First-principles data

| Formula | Space group | System | Method | Distance of the deepest V_Se transition level from the closest band edge in HSE06 [eV] | HSE06 donor ionization energy [eV] |
|---|---|---|---|---|---|
| RuSeS | P213 | Se vacancy | the study of a defect in HSE06 (with r2SCAN's lattice and size correction) | 0.82 | 0.82 |